Computed values

a bilayer of HfSSe (S-Hf-Se from the bottom) on ZrS2 midway between AbC AbC and AbC BcA stacking (sites lettered from the bottom, anions in capitals, strained to a common lattice) was studied in rev-vdW-DF2 (remark: not checked against measurements; sensitive to the choice of valence shells), where its E − E(AbC AbC) equals 26.77 meV per unit cell and its vertical separation between the closest atomic planes of neighboring layers equals 3.084 Å.